{"formula": "orthorhombic V-Mn-Ir-Ni compound VMnIrNi", "sg": "Pmmm", "case": "same cell size and shape as VMnIrRh", "xc": "N12", "remark": "doubtful", "net spin moment [μB/atom]": 0.5}
{"formula": "tetragonal lead chromium fluoride PbCrF6", "sg": "I4/m", "xc": "HSE06 hybrid DFT", "net spin moment [μB/atom]": 0.2}
{"formula": "rhombohedral Co3AsO8", "sg": "R-3m", "xc": "DFT (PBEsol)", "net spin moment [μB/atom]": 0.2}
{"formula": "Fe5SbAs3", "sg": "Imm2", "case": "+6.75% shear strain between [001] and [100]", "xc": "HSE06 hybrid DFT", "net spin moment [μB/atom]": 1.4}
{"formula": "tetragonal Li2MnSiSe4", "sg": "I-42m", "xc": "optB86b-vdW", "net spin moment [μB/atom]": 0.6}
{"formula": "Ti2FeCoNi2GaAl", "sg": "Pmm2", "xc": "r2SCAN meta-GGA", "net spin moment [μB/atom]": 0.4}
{"formula": "hexagonal Hf-Mn-Co compound Hf2MnCo3", "sg": "P63/mmc", "xc": "TM", "remark": "not the ground state; doubtful: the result may owe much to the strain of another method's geometry", "net spin moment [μB/atom]": 0.6}
{"formula": "monoclinic indium chromium gallium fluoride InCrGaF6", "sg": "C2", "xc": "HISS", "net spin moment [μB/atom]": 0.4}
{"formula": "tetragonal LaCuSb2O7Cl", "sg": "P4/mmm", "xc": "HSE06 hybrid DFT", "net spin moment [μB/atom]": 0.1}
{"formula": "KYFeCl6", "sg": "P312", "xc": "MN15-L", "net spin moment [μB/atom]": 0.4}
{"formula": "orthorhombic HfZrMoTiO8", "sg": "P222", "case": "uniaxial strain ε = +1.6% along [010]", "xc": "mTASK", "net spin moment [μB/atom]": 0.2}
{"formula": "cubic Cu-Ru-Fe-Al compound CuRuFeAl", "sg": "F-43m", "xc": "DFT-LDA", "net spin moment [μB/atom]": 0.7}
{"formula": "FeGe2", "sg": "I4/mcm", "case": "-0.75% uniaxial strain along [001]", "xc": "DFT (PBEsol)", "net spin moment [μB/atom]": 0.4}
{"formula": "cubic manganese monogermanide", "sg": "P213", "xc": "DFT (PBEsol)", "net spin moment [μB/atom]": 0.9, "measured": "saturation moment per atom = 0.95 μB (B20, in a saturating field, 5 K, approximate; field-induced technical saturation above about 13 T, helimagnet, magnetization curves)"}
{"formula": "rhombohedral gallium cobalt fluoride GaCoF6", "sg": "R-3", "xc": "TM", "net spin moment [μB/atom]": 0.5}
{"formula": "orthorhombic magnesium manganese selenide Mg2MnSe3", "sg": "Imm2", "case": "++− spin pattern", "xc": "MS-PBEl", "net spin moment [μB/atom]": 0.3}